DFT results

Within r2SCAN+rVV10, a bilayer of GaSe-type Ga2SSe (S-Ga-Ga-Se from the bottom) on H-MoTe2 with its upper layer shifted 1/6 of the cell's long diagonal from AbA AccA stacking (sites lettered from the bottom, anions in capitals, strained to a common lattice, AbA BaaB is at 1/3) (remark: not checked against measurements) is found to have an energy relative to AbA BaaB stacking of 45.30 meV per unit cell, an interlayer spacing between the facing atomic planes of 3.759 Å and an electrostatic potential step (vacuum above minus below) of 244.7 mV.